Computed values

formula; case; theory; remark; net growth per cycle of cobalt at a deposition temperature of 400 °C [atoms/nm²]; net growth per cycle of silicon at a deposition temperature of 400 °C [atoms/nm²]
thermal ALD of CoSi2 on Co/Si-terminated CoSi2(110) from CoCl2, then SiH3N(CH3)2; doses: 10 Pa for 2 s then 100 Pa for 10 s, with 5 s purges; a mean-field microkinetic model on rev-vdW-DF2 (worse than guessing on published processes); "this model missed its lab check; growth may be false or begin too cold, as the functionals may put it too far downhill; growth from the precursor alone may be false; some by-products' volatility is assumed; saturation is unsure, as dense layers rebuild the surface; unlimited, CVD-like growth from an endless supply of gas, with solid C favoured; the amount may depend on the film's assumed reach"; 49; 98